Calculated properties

HSE06 predicts that monoclinic CaScCuSe₃ (P2₁/m, no. 11) has a calculated direct band gap of 1.317 eV.
PBEsol gives the (110) surface of orthorhombic CsKAgSb (Ama2, no. 40) (slab thickness = 5.1 Å) a conduction band minimum below the vacuum level of 2.04 eV.